Computed values

Task: estimate the rev-vdW-DF2 result for a neutral barium vacancy defect (9-fold site) in orthorhombic Ba8Pt5 (Amm2, #38) (26 atoms/cell).
Answer: density of states within about 0.4 eV of the Fermi energy 0.593 states/eV per atom

Q: What does DFT (r2SCAN) give for a bromine-for-sulfur substitution (site 3 of 3) in hexagonal AlLa3S7Ti (P63, #173) (site fraction 1/14)?
A: The density of states within about 0.4 eV of the Fermi energy is 0.099 states/eV per atom, the net spin magnetic moment per cell is 5 μB and the largest local magnetic moment (spin contribution) is 1.516 μB.